First-principles data

According to r2SCAN, YbCd2 in P63/mmc has a mean phonon frequency (Yb) of 68 cm-1 and a mean phonon frequency (Cd) of 91 cm-1. According to r2SCAN, trigonal Cu₂ScGaO₄ in P3̄m1 has a mean phonon frequency (Cu) of 159 cm-1, a mean phonon frequency (Sc) of 298 cm-1, a mean phonon frequency (Ga) of 213 cm-1 and a mean phonon frequency (O) of 471 cm-1. According to r2SCAN, tetragonal Na₂BaTiO₄ in I4̄2m has a mean phonon frequency (Na) of 225 cm-1, a mean phonon frequency (Ba) of 90 cm-1, a mean phonon frequency (Ti) of 376 cm-1 and a mean phonon frequency (O) of 378 cm-1. At the r2SCAN level, trigonal LaAlIrO₆ in P3̄1c shows a mean phonon frequency (La) of 111 cm-1, a mean phonon frequency (Al) of 396 cm-1, a mean phonon frequency (Ir) of 202 cm-1 and a mean phonon frequency (O) of 453 cm-1. According to r2SCAN+U, rhombohedral FeInF₆ in R3̄ has a mean phonon frequency (Fe) of 283 cm-1, a mean phonon frequency (In) of 181 cm-1 and a mean phonon frequency (F) of 295 cm-1. At the r2SCAN level, tetragonal MgZnS₂ in P4̄m2 shows a mean phonon frequency (Mg) of 269 cm-1, a mean phonon frequency (Zn) of 144 cm-1 and a mean phonon frequency (S) of 256 cm-1. At the r2SCAN level, CuMnZrS4 in Imma shows a mean phonon frequency (Cu) of 127 cm-1, a mean phonon frequency (Mn) of 168 cm-1, a mean phonon frequency (Zr) of 135 cm-1 and a mean phonon frequency (S) of 235 cm-1. At the r2SCAN level, PrBi2O4I in P4/mmm shows a mean phonon frequency (Pr) of 140 cm-1, a mean phonon frequency (Bi) of 106 cm-1, a mean phonon frequency (O) of 367 cm-1 and a mean phonon frequency (I) of 69 cm-1. According to r2SCAN, CuRu2(P2O7)2 in P-1 has a mean phonon frequency of 500 cm-1, a Debye temperature of the mean phonon frequency of 959 K, a widest phonon gap of 143 cm-1, a zero point energy of 92.9 meV/atom and an isochoric specific heat at 298 K of 0.547 J/(g K). At the r2SCAN+rVV10 level, monoclinic Cu₂Ga₂Te₃Se in C2 shows a mean phonon frequency (Cu) of 128 cm-1, a mean phonon frequency (Ga) of 165 cm-1, a mean phonon frequency (Te) of 122 cm-1 and a mean phonon frequency (Se) of 158 cm-1. At the r2SCAN+U level, monoclinic Sr₃ZnCoO₆ in C2/c shows a mean phonon frequency (Sr) of 153 cm-1, a mean phonon frequency (Zn) of 158 cm-1, a mean phonon frequency (Co) of 343 cm-1 and a mean phonon frequency (O) of 389 cm-1. At the r2SCAN level, trigonal CaBiRuO₆ in P3̄1c shows a mean phonon frequency (Ca) of 194 cm-1, a mean phonon frequency (Bi) of 140 cm-1, a mean phonon frequency (Ru) of 258 cm-1 and a mean phonon frequency (O) of 417 cm-1. According to r2SCAN+rVV10, CsRbAuSb in P21/m has a mean phonon frequency (Cs) of 51 cm-1, a mean phonon frequency (Rb) of 70 cm-1, a mean phonon frequency (Au) of 64 cm-1 and a mean phonon frequency (Sb) of 102 cm-1. At the r2SCAN level, BaSr3O4 in Pm-3m shows a mean phonon frequency (Ba) of 117 cm-1, a mean phonon frequency (Sr) of 130 cm-1 and a mean phonon frequency (O) of 271 cm-1. According to r2SCAN, Ti₂ZnC MAX phase has a mean phonon frequency (Ti) of 273 cm-1, a mean phonon frequency (Zn) of 104 cm-1 and a mean phonon frequency (C) of 597 cm-1. At the r2SCAN+rVV10 level, BiSiTe3 in P-31m shows a mean phonon frequency (Bi) of 70 cm-1, a mean phonon frequency (Si) of 326 cm-1 and a mean phonon frequency (Te) of 95 cm-1. At the r2SCAN level, Na2MnCr2Se6 in C2/m shows a mean phonon frequency (Na) of 141 cm-1, a mean phonon frequency (Mn) of 215 cm-1, a mean phonon frequency (Cr) of 220 cm-1 and a mean phonon frequency (Se) of 145 cm-1. At the r2SCAN level, monoclinic Eu(CH₃ON)₂(HCO₂)₃ in C2 shows a mean phonon frequency (N) of 637 cm-1, a mean phonon frequency (H) of 1662 cm-1, a mean phonon frequency (Eu) of 131 cm-1, a mean phonon frequency (C) of 899 cm-1 and a mean phonon frequency (O) of 459 cm-1. At the r2SCAN+rVV10 level, Ba2SrGa2As4 in C2/m shows a mean phonon frequency (Ba) of 78 cm-1, a mean phonon frequency (Sr) of 123 cm-1, a mean phonon frequency (Ga) of 148 cm-1 and a mean phonon frequency (As) of 139 cm-1. At the r2SCAN level, Sr4Al6O12Te in I-43m shows a mean phonon frequency (Sr) of 119 cm-1, a mean phonon frequency (Al) of 503 cm-1, a mean phonon frequency (O) of 468 cm-1 and a mean phonon frequency (Te) of 68 cm-1. According to r2SCAN+rVV10, trigonal CaMg₂Sb₂ in P3̄m1 has a mean phonon frequency (Ca) of 145 cm-1, a mean phonon frequency (Mg) of 219 cm-1 and a mean phonon frequency (Sb) of 107 cm-1. According to r2SCAN, orthorhombic HfO₂ (hafnium oxide) in Pbca has a mean phonon frequency (Hf) of 168 cm-1 and a mean phonon frequency (O) of 467 cm-1. According to r2SCAN+rVV10, monoclinic Nb₂TeS₃ in Pm has a mean phonon frequency (Nb) of 184 cm-1, a mean phonon frequency (Te) of 124 cm-1 and a mean phonon frequency (S) of 272 cm-1. At the r2SCAN level, ilmenite-type MgSnO3 in R-3 shows a mean phonon frequency (Mg) of 312 cm-1, a mean phonon frequency (Sn) of 215 cm-1 and a mean phonon frequency (O) of 462 cm-1.